formula & space group & system & method & compressive Cauchy stress at a compressive strain of 0.8% [GPa] & compressive Cauchy stress at a compressive strain of 2% [GPa] & compressive Cauchy stress at a compressive strain of 4% [GPa] & compressive Cauchy stress at a compressive strain of 6% [GPa] & compressive Cauchy stress at a compressive strain of 8% [GPa] & compressive Cauchy stress at a compressive strain of 10% [GPa] \\
\hline
ruthenium monoaluminide & Pm-3m, No. 221 & under uniaxial compression along [111], all other stress components relaxed & DFT (r2SCAN) & 2.77 & 7.37 & 16.3 & 27.1 & 39.8 & 54.5 \\